First-principles data

trigonal Ho$_2$O$_2$Se (0001) with a 3C-Ag (111) overlayer by r²SCAN+rVV10 → shortest interatomic distance across the interface 2.54 angstrom, interfacial dipole energy 0.983 eV
cubic Th$_3$P$_4$ (110) with a face-centered cubic Au (111) overlayer, lattice match 2 by r²SCAN+rVV10 → shortest interatomic distance across the interface 2.36 angstrom, interfacial dipole energy 1.08 eV
rhombohedral NiS (10$\bar{1}$1) with a tetragonal WSi$_2$ (001) overlayer, lattice match 3 by r²SCAN+rVV10 → shortest interatomic distance across the interface 2.10 angstrom
orthorhombic BaCO$_3$ (001) with a rhombohedral Ti$_8$C$_5$ (0001) overlayer by r²SCAN+rVV10 → shortest interatomic distance across the interface 2.21 angstrom, interfacial dipole energy 5.02 eV
tetragonal Ba$_2$ZnN$_2$ (001) with a body-centered cubic Ta (110) overlayer, lattice match 3 by r²SCAN+rVV10 → shortest interatomic distance across the interface 1.96 angstrom, interfacial dipole energy 3.78 eV
cubic perovskite RbCaF$_3$ (100) with a cubic ScPt (110) overlayer by r²SCAN+rVV10 → shortest interatomic distance across the interface 2.15 angstrom, interfacial dipole energy 2.78 eV
tetragonal BaSrTi$_2$O$_6$ (110) [perovskite (100)] with a B1 HoAs (100) overlayer by r²SCAN+rVV10 → shortest interatomic distance across the interface 2.36 angstrom, interfacial dipole energy -0.169 eV
cubic In$_2$O$_3$ (100) with a rhombohedral PdCoO$_2$ (01$\bar{1}$5) overlayer by r²SCAN+rVV10 → shortest interatomic distance across the interface 1.91 angstrom